First-principles data

formula  space group  system  functional  surface energy per unit area [J m-2]
Ga2Te2S  Cc  (021) surface  r²SCAN+rVV10  0.53